Calculations on K (potassium metal) (Cmcm) (r2SCAN-optimized geometry with lattice parameters a < b < c) with HSE06 hybrid DFT (remark: in the main functional it relaxed into a higher symmetry) yield a ballistic conductance per area (across the (111) plane) of 0.326 ×10¹⁵ S/m².